NiCo(101̄0) surface [R3̄m], 3.5 Å thin film by DFT (PBEsol) → workfunction 4.78 eV
Nb₂TaN₃(101̄0) surface [P6̄2m], 4.5 Å thin film by r²SCAN+rVV10 → workfunction 4.25 eV
SnP3 [R-3m], (10-11) surface, 10.9 Å film by DFT (r2SCAN) → workfunction 4.49 eV
ZnCu₃(110) surface [Pmmm], 4.2 Å thin film by DFT (PBE) → workfunction 4.59 eV
TaN (tantalum nitride), (101̄0) slab, ca. 7 Å thick by revPBE → workfunction 4.20 eV
ZrHfSe₂Te₂ [P2/m], 2D sheet, N = 2 layers by DFT-LDA → workfunction 5.24 eV
Sn₄Cu(110) surface [Ccce], 8.5 Å thin film by AM05 → workfunction 3.89 eV
PdLi(112̄0) surface [P6̄m2], 8.2 Å thin film by DFT (PBE) → workfunction 3.53 eV
W₂Nb(100) surface [I4/mmm], 4.8 Å thin film by DFT (PBE) → workfunction 3.78 eV
AgTi(110) surface [P4/nmm], 8.0 Å thin film by DFT (r2SCAN) → workfunction 4.00 eV
WTeSe [Pm], 2D sheet, N = 2 layers by DFT-LDA → workfunction 4.75 eV
Sn₂Ni₃Sb₂(001) surface [C2/m], 15.6 Å thin film by DFT (PBE) → workfunction 4.40 eV
FeNi₃, (111) slab, roughly 8 Å in thickness, outermost Ni sites occupied by Co by AM05 → workfunction 4.81 eV
HfSeTe [P3m1], 2D sheet, N = 5 layers by SCAN (remark: doubtful) → workfunction 4.95 eV
MoTa(010) surface [Cmmm], 9.3 Å thin film by DFT (PBE) → workfunction 4.64 eV
AlNiAg(110) surface [I4mm], 6.4 Å thin film by DFT (r2SCAN) → workfunction 4.61 eV
NbWSi₄, (001) slab, ca. 12 Å thick by SCAN → workfunction 4.35 eV
CdO [Fm-3m], (001) surface, 11.8 Å film by DFT (PBEsol) (remark: doubtful) → workfunction 4.97 eV
Zn₂CdMgO₄(010) surface [Amm2], 3.9 Å thin film by WC → workfunction 5.63 eV
In₂Au₄Rb(101) surface [I4/mcm], 6.0 Å thin film by DFT (PBEsol) → workfunction 3.47 eV
ScIn2GaN4 [R-3m], (11-20) surface, 4.8 Å film by DFT (r2SCAN) → workfunction 4.34 eV
CoFe [P21/m], (010) surface, 6.0 Å film by DFT (PBE) → workfunction 4.81 eV
NbSiC₂(112̄0) surface [P6₃mc], 8.0 Å thin film by DFT (PBE) → workfunction 3.78 eV
pyrite-type silicon diphosphide(001) surface [Pa3̄], 5.7 Å thin film by DFT (r2SCAN) → workfunction 4.72 eV
Fe2SSe [P4mm], sheet, 3 layers by rev-vdW-DF2 (remark: doubtful) → workfunction 4.57 eV
SnSrP, (001) slab, around 9 Å in thickness, indices relative to the ordered structure's axes, outermost Sn exchanged for Pb by HSEsol (remark: doubtful: this k-mesh is coarse for a metal) → workfunction 4.30 eV
CoAl [R-3m], (10-10) surface, 5.5 Å film by DFT (PBEsol) → workfunction 4.16 eV
NbTiO₄(100) surface [I4̄m2], 5.9 Å thin film by BLYP → workfunction 3.23 eV
Pd (palladium), (110) face, 11.1 Å thin film by DFT (PBE) → workfunction 4.78 eV; vs measured: work function 5.07 eV (single crystal, (110) face, recommended from several methods)
SrB₆ (strontium hexaboride) [Pm3̄m], (311) face, 6.3 Å thin film by hybrid DFT (HSE06) → workfunction 3.69 eV; vs measured: SrB6 (Pm-3m): work function 2.67 eV (thermionic emission)
hcp Cu [P63/mmc], (0001) surface, 6.2 Å film by DFT (r2SCAN) → workfunction 4.79 eV; vs measured: Cu (Fm-3m): work function 4.5 eV (photoelectric)
Fe2CoNi3 [C2], (100) surface, 8.1 Å film by DFT (PBE) → workfunction 4.89 eV